compound & system & method & remark & molecular adsorption energy (negative if bound) [eV] \\
\hline
amorphous SiO2 with 4.1 OH per nm², carrying the product of O-H* + MoCp2H2 → O-MoH(C5H5)2* + H2 & H2 adsorbed, 1.45 nm² cell & rev-vdW-DF2//r²SCAN+rVV10 & not checked against measurements; one patch of a glass that a learned potential made; the precursor's own reaction is doubtful; the slab has a lower form & -0.14 \\